Computed values

RPBE gives Hf (hcp) bicrystal with a (202̄5) symmetric tilt boundary, rotation axis [12̄10] (remark: the same calculation in r2SCAN missed its lab check; a lower structure may exist) a grain boundary energy of 0.643 J m⁻².